DFT (PBEsol) run on Ga4PSb3 (space group Amm2), neutral P interstitial, 32-atom cell (remark: doubtful) finished: total spin moment per cell = 0.481 μ_B, largest single-site spin moment (m_max) = 0.069 μ_B